Computed values

Compound	Symmetry	System	Theory	Remark	Result	observed
Cu2TaO4	P2_1/c, #14	-	r²SCAN+rVV10	-	calculated smallest direct gap 0.52 eV	-
In3NbS6	C2/m, #12	-	r²SCAN+rVV10	-	calculated smallest direct gap 0.55 eV	-
CoGaNbS4	P-4m2, #115	-	r²SCAN+rVV10	the magnetic order is undecided	net spin moment 0.06 μB per atom	-
Ni2SbTe	P-6m2	(11-22) surface, no spin	r2SCAN	-	specific surface energy 0.70 J m-2	-
Co4Pd6Pt4Be	I4/mmm, #139	-	PBEsol	-	V/N 13.2 Å^3/atom	-
cesium strontium iodide (CsSrI3)	Cmcm, #63	-	diffusion Monte Carlo on cohesion (with LDA's fixed nodes)	-	DMC cohesive energy 3.35 eV atom⁻¹	-
ordered LaSb0.8P0.2	P-3m1, #164	-	r²SCAN+rVV10	-	density ρ 6.05 g/cm³; energy above the convex hull of competing phases 20 meV per atom; energy of cohesion 5.15 eV atom⁻¹; electronic DOS g(E_F) 0.08 per eV per atom	-
Ge3O5	Pbca	-	r2SCAN	-	calculated E_gap 2.47 eV	-
Be7B2C3	R3m, #160	-	HSE06	-	calculated E_gap 1.27 eV	-
Pd5B	P2_1/c, #14	-	PBEsol+DMFT at 600 K with a fixed double counting	-	proportion of states on the magnetic ions at the poorer edge of the DMFT band gap, defined as 0 if the gap is absent or set by a broad band 0.00 %	-
wurtzite magnesium monosulfide	P6_3mc, #186	-	r²SCAN+rVV10	-	density ρ 2.08 g/cm³; energy of cohesion 4.10 eV atom⁻¹	MgS (Fm-3m): cohesive energy 4 eV per atom (from formation heats); MgS (NaCl type, Fm-3m): density 2.66 g/cm³
NiMo2O7	P-1, #2	-	r²SCAN+U+rVV10	-	calculated smallest direct gap 2.05 eV	-
Bi2CrSbS6	P21/m	-	r²SCAN+rVV10	-	density ρ 5.55 g/cm³; energy above the convex hull of competing phases 38 meV per atom; energy of cohesion 3.55 eV atom⁻¹	-
Y4FeAs4O	Pc	-	r²SCAN+rVV10	-	V/N 21.2 Å^3/atom	-
Ba2CuO2(BO3)	P2/m	-	r2SCAN	-	V/N 16.1 Å^3/atom	-
LaMn3AlN4	I4_1/a, #88	-	HSE06	-	V/N 12.5 Å^3/atom	-
BaYO(BO3)	P21/c	-	HSE06	-	net spin moment 0.00 μB per atom	-
Ti2TaNb7Te16	P-6m2, #187	double counting: fixed, bands: r2scan, kelvin: 600	r²SCAN+DMFT at 600 K with a fixed double counting	-	proportion of states on the magnetic ions at the poorer edge of the DMFT band gap, defined as 0 if the gap is absent or set by a broad band 0.00 %	-
CoPdSb	P4/nmm, #129	-	r2SCAN	-	enthalpy of formation -0.10 eV atom⁻¹	-
ZnPdGa2Te5	P3m1, #156	-	r²SCAN+rVV10	-	V/N 28.0 Å^3/atom	-
Cu3Cd2Mn3Tc8O24	Pm-3, #200	-	r²SCAN+U, by a search for non-collinear orders	-	net magnetic moment (non-collinear calculation) 8.50 μB per formula unit	-
ScAg3GaBi3	Cm, #8	-	r²SCAN+rVV10	-	net spin moment 0.00 μB per atom	-
NiFeAl2S5	P6_3mc, #186	-	r²SCAN+rVV10	the magnetic order is undecided	maximum atomic magnetic moment μ_max 3.36 μ_B; saturation magnetic polarisation J_s 0.14 T; Fermi-level spin polarization magnitude 100 %; energy of the lowest non-ferromagnetic order relative to the ferromagnetic state -98 meV per magnetic atom	-
MoCrRu4ZnAl	P4/mmm, #123	double counting: fixed, bands: pbesol, kelvin: 600	PBEsol+DMFT at 600 K with a fixed double counting	-	proportion of states on the magnetic ions at the poorer edge of the DMFT band gap, defined as 0 if the gap is absent or set by a broad band 0.00 %	-